PBEsol on HSE06 geometries run on Al2O3 on Al0.25Ga0.75N(0001), model's only Ga atom bonded to three N and one H in the Al0.25Ga0.75N in a stack (remark: atoms' shifts narrowly missed their lab check; one small model of the interface; the glass has partly ordered) finished: initial-state Ga 2p binding-energy shift (relative to the mean line inside the Al0.25Ga0.75N) = -0.18 eV